H3PO4-induced splitting of GeH2(OH)-TeGeH3 (GeTe model cluster) at its Ge–Te bond under aqueous conditions, 3 additional explicit water molecules, 1 M etchant, direct pathway without adduct formation by ωB97M-V/C-PCM//B3LYP-D4 (remark: this method missed its lab check; the vibrations don't confirm a saddle) → Gibbs energy barrier at 25 °C (largest rise from the reactants or any minimum reached first) 79.8 kJ/mol, log10 of the Eyring rate per bond in s⁻¹ (25 °C, 1 mol/L of etchant) -1.2
H/Ge(001)-(2×1), reaction SiHSiH3(g) + H* → SiH2(SiH3)* (insertion in a surface bond) at a surface Sn atom next to Ge, cell cross-section 2.56 nm² parallel to the surface by RPBE//r2SCAN+rVV10 (remark: not checked against measurements; a structure isn't fully relaxed) → reaction energy (from the separated reactants to the product) -2.62 eV
surface step SiH3OC(CH3)(CHC(CH3)(O))* → SiH2OC(CH3)(CHC(CH3)(O))* + H* on the Ir(211) surface by RPBE//rev-vdW-DF2 (remark: a lower, chelated state may have been missed; it probably has a faster way to split; the saddle is mainly another motion than the bond's breaking) → activation barrier from the adsorbed reactant 0.35 eV
gas-phase electron–GaClBr2 collision process yielding the GaBr2⁺ fragment ion, a neutral Cl atom and 2 free electrons by CCSD(T)//ωB97X-D3(BJ) (remark: not checked against measurements) → thermochemical threshold energy at 0 K 11.88 eV
InSb (No. 216), B_In at the ISF on the (111) plane, defect charge of 0 by r2SCAN (VASP) (remark: not checked against measurements; the reference site may not be converged) → segregation energy (on the site nearest the fault plane, negative if bound) 0.041 eV, segregation energy (on the lowest site near the fault, negative if bound) 0.002 eV
Be + Ti system (two neutral atoms in free space), lowest-energy state found, zero impact parameter, as a function of c.m. collision energy by scalar-relativistic Hartree-Fock (remark: not checked against measurements) → distance of closest approach (at 1 eV) 2.129 Å, distance of closest approach (at 3 eV) 1.716 Å, distance of closest approach (at 10 eV) 1.256 Å, distance of closest approach (at 30 eV) 0.939 Å, distance of closest approach (at 100 eV) 0.686 Å, distance of closest approach (at 300 eV) 0.4622 Å
CsCl-type RuAl with a Σ33 (441)[1-10] symmetric tilt grain boundary by r2SCAN (remark: not checked against measurements; may not be converged) → work of separation 3.50 J/m²
ceria (CeO2) (No. 225), Ba_Ce, at the chemical-potential limit giving the lowest formation energy, Δμ(Ba) = -4.87 eV, Δμ(Ce) = -8.97 eV (elemental references) by r2SCAN with HSE06 band edges (remark: not checked against measurements) → formation energy with Fermi level at valence band top (charge +2) 1.69 eV, formation energy with Fermi level at valence band top (charge 0) 3.55 eV, formation energy with Fermi level at valence band top (charge -1) 5.03 eV, formation energy with Fermi level at valence band top (charge -2) 5.75 eV, formation energy with Fermi level in mid gap 2.12 eV
an O vacancy holding one H in amorphous In-Ga oxide (In:Ga = 2:1), mean over sites by HSE06 (remark: a learned potential made the glass; not checked against measurements; in r2SCAN it would probably ionise first at some sites) → lowest single-hop barrier (charge +1, H moves among the metals) 1.73 eV, lowest single-hop barrier (charge +1, from H on metal to a hydroxyl) 1.27 eV
rutile (TiO2), C_O by r2SCAN with HSE06 band edges (remark: a charge may not be stable; a further charge may be stable) → highest stable charge 6 e, lowest stable charge -2 e
amorphous MoO3 with 4.1 OH per nm² (a model of molybdenum's native oxide), reaction O-[C6H11]* + MoCl5 → O-MoCl4* + [C6H11]Cl at a full inhibitor layer of 3-hexyne (bound by hexyne + H* → C6H11*; 2.7 per nm²), 1.46 nm² cell by rev-vdW-DF2//r2SCAN+rVV10 (remark: not checked against measurements; one patch of a glass that a learned potential made) → reaction energy (from the separated reactants to the adsorbed products) -0.27 eV, reaction energy (from the separated reactants to the separated products) 0.15 eV
amorphous HfO2 between TiN(001) electrodes with 5.2 more O per nm², Hf atom (bonded to 6 O at 1.96 to 2.45 Å; 5.5 Å into the amorphous HfO2 from the electrode's outer plane) in a stack by LAK ΔSCF on r2SCAN geometries (remark: atoms' shifts narrowly missed their lab check; one small model of the interface; the stack has a lower, rebuilt form; the shift's zero is unsure by a few tenths of an eV; the frozen core made Hf's shifts 21% too large in test molecules) → core-level Hf 4f binding-energy shift (relative to the mean line 3 to 5.5 Å from the metal in the amorphous HfO2) -0.10 eV